DFT results

cubic ordered AlSb$_{0.75}$P$_{0.25}$ (P-43m), +1% uniaxial strain parallel to [111] by PBEsol (remark: doubtful) -> static k value 13.1
Cs2AgYF6 (Fm-3m), on the lattice of Cs2NaYF6 by LDA -> static k value 13.0
orthorhombic ordered Sn$_{0.5}$Si$_{0.5}$O$_{2}$ (Cmmm), (100) biaxial strain, ε = -0.8% by LDA -> static k value 11.9
monoclinic ScCu$_{2}$InO$_{4}$ (C2/m) by PBEsol (remark: doubtful) -> static k value 11.3
LiH (Fm-3m), +2% uniaxial strain along [111] by LDA -> static k value 14.5 [lab value: unstrained LiH (Fm-3m): static permittivity 12.9 (298 K, lithium-7 isotope)]
AlCl3 (C2/m), -2.4% biaxial strain in the (001) plane by PBE+D3(BJ) -> static k value 5.5
calcite-type ScBO$_{3}$ (R-3c) by PBEsol -> static k value 14.4
tetragonal ZrSiO$_{4}$ (I-4m2) by PBEsol -> static k value 17.6 [lab value: ZrSiO4 (phase not stated): static permittivity 12.6]
Y2Si2O7 (P21/m) by r2SCAN -> static k value 9.3
rhombohedral Li$_{3}$BiTe$_{3}$ (R3c) by PBEsol -> static k value 14.4
orthorhombic Rb$_{2}$PtS$_{2}$ (Immm) by PBE -> static k value 9.6
rhombohedral InAlO$_{3}$ (R3c) by PBEsol -> static k value 13.4